compound; system; method; remark; result
gas-phase reaction Al(CH3CH(CH3)O)(CH3)2 + cyclo[OSiH2OSiH2OSiH2OSiH2] → Al(OSiH2OSiH2OSiH2OSiH2OCH(CH3)2)(CH3)2; "second reactant: a molecular model of a siloxane ring of four Si; surface modeled: silica"; PBE0-D3(BJ)//ωB97X-D3(BJ); not checked against measurements; singlet TS enthalpy at 298 K with respect to the isolated reactants (step 2 of 2) -92.0 kJ/mol
the gas-phase reaction Hf(CH3O)3Cp + HOSiH2OSiH2OH → Hf(OSiH2OSiH2OH)(CH3O)3 + CpH; "path: direct proton transfer from the second OH; second reactant: a molecular model of a pair of neighbouring silanols; surface modeled: silica"; r²SCAN-D4//ωB97X-D3(BJ); not checked against measurements; singlet TS enthalpy at 298 K with respect to the isolated reactants (step 1 of 2) -25.9 kJ/mol
the gas-phase ligand exchange Ir(acac)(CO)2 + AlCl3 → IrCl(CO)2 + Al(acac)Cl2; acac: acetylacetonate; ωB97M-V//ωB97X-D3(BJ); not checked against measurements; singlet TS enthalpy at 298 K with respect to the isolated reactants (step 2 of 2) -131.2 kJ/mol
vapor-phase oxidative addition (OA) step Pt(CH3)2(CO) + H2 → PtH2(CH3)2(CO); -; PBE0-D3(BJ)//ωB97X-D3(BJ); "the same calculation in ωB97M-V missed its lab check on activation energies; strong spin-orbit coupling is left out"; enthalpy of the transition state at 298 K relative to the separated reactants for step 1 of 2 on the triplet pathway 168.6 kJ/mol
vapor-phase ligand metathesis of WF6 with BH3 giving WHF5 and BH2F; -; ωB97M-V//ωB97X-D3(BJ); not checked against measurements; singlet TS enthalpy at 298 K with respect to the isolated reactants (step 1 of 2) 30.8 kJ/mol
the gas-phase ligand exchange CrO2Cl2 + BH3 → CrH(O)2Cl + BH2Cl; -; PBE0-D3(BJ)//ωB97X-D3(BJ); not checked against measurements; singlet TS enthalpy at 298 K with respect to the isolated reactants (step 2 of 2) -46.4 kJ/mol
vapor-phase oxidative addition (OA) step Ru(CO)3 + H2 → RuH2(CO)3; -; PBE0-D3(BJ)//ωB97X-D3(BJ); the same calculation in ωB97M-V missed its lab check on activation energies; singlet TS enthalpy at 298 K with respect to the isolated reactants (step 2 of 2) -74.3 kJ/mol
gas-phase reaction SiCl(CH3)3 + Si(NH2)4 → Si(CH3)3(NHSi(NH2)3) + HCl; "second reactant: a molecular model of an amino group; surface modeled: silicon nitride"; PW6B95-D3(BJ)//ωB97X-D3(BJ); not checked against measurements; singlet TS enthalpy at 298 K with respect to the isolated reactants (step 1 of 2) 70.9 kJ/mol
the gas-phase protolysis Pt(MeCp)(CH3)3 + HCl → Pt(MeCp)(CH3)2Cl + CH4; -; ωB97M-V//ωB97X-D3(BJ); this method missed its lab check on activation energies; singlet TS enthalpy at 298 K with respect to the isolated reactants (step 2 of 2) 104.5 kJ/mol
vapor-phase ligand metathesis of MoO2Cl2 with AlH3 giving MoH(O)2Cl and AlH2Cl; -; PBE0-D3(BJ)//ωB97X-D3(BJ); not checked against measurements; singlet TS enthalpy at 298 K with respect to the isolated reactants (step 2 of 2) -58.8 kJ/mol
vapor-phase ligand metathesis of Ti(CH3)Cl3 with BH3 giving TiHCl3 and BH2CH3; -; PW6B95-D3(BJ)//ωB97X-D3(BJ); "not checked against measurements; the saddle lies below the separated products; part of the path wasn't followed, so the barrier may be higher"; enthalpy barrier at 298 K for the singlet channel relative to the free reactants -0.6 kJ/mol
the gas-phase ligand exchange Ir(C2H4)2Cp + AlH3 → IrH(C2H4)2 + AlH2Cp; -; PW6B95-D3(BJ)//ωB97X-D3(BJ); "not checked against measurements; one step's saddle wasn't found in DFT"; singlet TS enthalpy at 298 K with respect to the isolated reactants (step 1 of 2) 25.6 kJ/mol
gas-phase ligand exchange Pt(MeCp)(CH3)3 + Al(CH3)3 → Pt(CH3)4 + Al(MeCp)(CH3)2; -; PBE0-D3(BJ)//ωB97X-D3(BJ); "not checked against measurements; DFT didn't confirm the whole path"; singlet TS enthalpy at 298 K with respect to the isolated reactants (step 1 of 2) 47.9 kJ/mol
reaction of TiBr4 with N2H4 to form Ti(NH2NH)Br3 and HBr in the gas phase; -; CCSD(T)//ωB97X-D3(BJ); "the same calculation in ωB97M-V missed its lab check on activation energies; one step's saddle wasn't found in DFT; its basis overbinds saddles with such heavy atoms, so the barrier is probably too low"; singlet TS enthalpy at 298 K with respect to the isolated reactants (step 2 of 2) -7.2 kJ/mol
the gas-phase silylation Rh(CH2CHCH2)(CO)2 + SiH4 → Rh(SiH3)(CO)2 + CH3CHCH2; -; PW6B95-D3(BJ)//ωB97X-D3(BJ); not checked against measurements; singlet TS enthalpy at 298 K with respect to the isolated reactants (step 2 of 2) 58.5 kJ/mol
gas-phase protolysis MoH2Cp2 + N2H4 → MoH(NH2NH)Cp2 + H2; -; PBE0-D3(BJ)//ωB97X-D3(BJ); "the same calculation in ωB97M-V missed its lab check on activation energies; one step's saddle wasn't found in DFT"; singlet TS enthalpy at 298 K with respect to the isolated reactants (step 1 of 2) 251.9 kJ/mol
vapor-phase ligand metathesis of RhCl(CO)2 with SiH(CH3)3 giving RhH(CO)2 and SiCl(CH3)3; -; PBE0-D3(BJ)//ωB97X-D3(BJ); not checked against measurements; singlet TS enthalpy at 298 K with respect to the isolated reactants (step 2 of 2) -54.7 kJ/mol
gas-phase silylation Pt(acac)2 + SiH4 → Pt(SiH3)(acac) + Hacac; Hacac: acetylacetone (enol), acac: acetylacetonate; PBE0-D3(BJ)//ωB97X-D3(BJ); "not checked against measurements; a far lower saddle may exist"; singlet TS enthalpy at 298 K with respect to the isolated reactants (step 2 of 2) 41.2 kJ/mol
gas-phase silylation Ir(acac)(CO)2 + SiH4 → Ir(SiH3)(CO)2 + Hacac; Hacac: acetylacetone (enol), acac: acetylacetonate; r²SCAN-D4//ωB97X-D3(BJ); not checked against measurements; singlet TS enthalpy at 298 K with respect to the isolated reactants (step 1 of 2) 52.3 kJ/mol
addition channel of the gas-phase MoO2I2 + NH3 reaction leading to Mo(NH2O)(OH)I2; -; PBE0-D3(BJ)//ωB97X-D3(BJ); "not checked against measurements; part of the path wasn't followed, so the barrier may be higher"; enthalpy of the transition state at 298 K relative to the separated reactants for step 2 of 2 on the triplet pathway 265.9 kJ/mol
gas-phase reaction MoO2Br2 + Si(OCH3)(OSiH3)3 → MoO(OSi(OSiH3)3)(CH3O)Br2; "second reactant: a molecular model of a methoxy group; surface modeled: silica"; PBE0-D3(BJ)//ωB97X-D3(BJ); "not checked against measurements; part of the path wasn't followed, so the barrier may be higher"; enthalpy barrier at 298 K for the singlet channel relative to the free reactants 31.3 kJ/mol
vapor-phase ligand metathesis of TiF4 with Al(C2H5)3 giving Ti(C2H5)F3 and Al(C2H5)2F; -; PW6B95-D3(BJ)//ωB97X-D3(BJ); not checked against measurements; singlet TS enthalpy at 298 K with respect to the isolated reactants (step 2 of 2) -61.3 kJ/mol
gas-phase silyl group transfer between RhCl(CO)2 and SiH2Cl2 producing Rh(SiHCl2)(CO)2 and HCl; -; ωB97M-V//ωB97X-D3(BJ); "not checked against measurements; a lower saddle may exist"; singlet TS enthalpy at 298 K with respect to the isolated reactants (step 2 of 2) -1.1 kJ/mol
gas-phase silylation Rh(C2H4)2Cp + SiH4 → Rh(C2H4)2(SiH3) + CpH; -; PW6B95-D3(BJ)//ωB97X-D3(BJ); "not checked against measurements; a lower saddle may exist"; singlet TS enthalpy at 298 K with respect to the isolated reactants (step 1 of 2) 131.6 kJ/mol